Calculated properties

Ti3MoCo2 (space group P4/mmm), (101) surface, 11.4 Å film | HSE06 | work function 3.99 eV
intermetallic V3Cr2Ru(101) surface (space group P4/mmm, #123), 11.0 Å film | HSEsol | work function 3.89 eV
rhodium zinc germanide (Rh2ZnGe) (space group P4/mmm, #123), (110) surface, 4.2 Å film | HSE06 | work function 4.72 eV
B4PAs2Sb(11-20) surface (space group R3m, #160), 5.1 Å film | GGA-PBEsol | work function 5.40 eV
FeCo5 (space group Cmmm), (010) surface, 5.3 Å film | HSE06 | work function 4.17 eV
zirconium tungsten silicide (ZrWSi), (001)-oriented film, about 8 Å thick (on the ordered crystal's own axes), with Ti for the outermost Zr | MS1 | work function 4.44 eV
HfNbN2 (space group Pbcm), (100) surface, 12.2 Å film | GGA-PBEsol | work function 3.98 eV
intermetallic Mn2Fe2Co(010) surface (space group Fmmm, #69), 7.9 Å film | HSE06 (remark: doubtful) | work function 4.74 eV
intermetallic WRh3(001) surface (space group Pmmn, #59), 4.7 Å film | GGA-PBEsol | work function 5.08 eV
HfCuGeSi (space group P4/nmm), (100) surface, 11.1 Å film | r²SCAN | work function 4.46 eV
CeOBiS2 (space group P4/nmm), (100) surface, 6.0 Å film | GGA-PBEsol | work function 3.95 eV
intermetallic Ti4NiZn(101) surface (space group P4/mmm, #123), 11.4 Å film | GGA-PBEsol | work function 3.29 eV
InHf4C2Sb, (11-20)-oriented film, about 8 Å thick (on the ordered crystal's own axes), with As for the outermost Sb | r²SCAN | work function 3.66 eV
Co3Si (space group I4/mcm), (101) surface, 6.0 Å film | HSEsol (remark: doubtful) | work function 4.61 eV
intermetallic V3Ru2(110) surface (space group P4/mmm, #123), 6.3 Å film | HSE06 | work function 4.76 eV
ordered Sn0.5Ge0.5S0.75Se1.25, In_Ge center (next to 2 S and 4 Se) in a sheet, 1 in 4 | GGA-PBEsol (remark: doubtful) | work function 6.07 eV